Crystal & Symmetry & Method & Formation energy [eV per atom] & experimental value \\
\hline
SrPdZnGa$_{2}$ & I$\bar{4}$m2 & DFT-r2SCAN & -0.56 & - \\
Sr$_{2}$CaAg$_{3}$Bi$_{4}$ & P$\bar{4}$m2 & r2SCAN+rVV10 & -0.54 & - \\
Cu3Ti(PO4)4 & Pm & DFT-r2SCAN & -1.95 & - \\
LaNdOs$_{2}$P$_{2}$O$_{2}$ & P4mm & DFT-r2SCAN & -2.05 & - \\
Cu$_{8}$As & I4/mmm & DFT-r2SCAN & 0.03 & - \\
TiCr$_{2}$Mn$_{3}$ & P4/mmm & DFT-r2SCAN & -0.05 & - \\
NiPt$_{2}$Te$_{6}$ & C2/m & r2SCAN+rVV10 & -0.33 & - \\
RbFeTiS$_{3}$ & Cmcm & DFT-r2SCAN & -1.31 & - \\
C$_{16}$H$_{12}$F$_{4}$N$_{2}$ & P2$_{1}$/c & r2SCAN+rVV10 & -0.23 & - \\
Cs$_{4}$Pr$_{6}$C$_{2}$I$_{13}$ & I4$_{1}$/amd & r2SCAN+rVV10 & -1.54 & - \\
YMoFe11 & Imm2 & DFT-r2SCAN & 0.05 & - \\
Cd(SH)₂ & P1̄ & r2SCAN+rVV10 & -0.39 & - \\
ScB$_{2}$C & Pbam & DFT-r2SCAN & -0.66 & - \\
Na$_{2}$Cr$_{2}$O$_{7}$·2H$_{2}$O & P2$_{1}$ & DFT-r2SCAN & -1.63 & formation enthalpy = -2575 kJ/mol for Na2Cr2O7(H2O)2, or -1.57 eV/atom (298 K) \\
Sr$_{2}$AgAu$_{3}$Al$_{4}$ & P$\bar{4}$m2 & DFT-r2SCAN & -0.60 & - \\
MgTa$_{2}$Rh$_{3}$ & P4/mmm & DFT-r2SCAN & -0.54 & - \\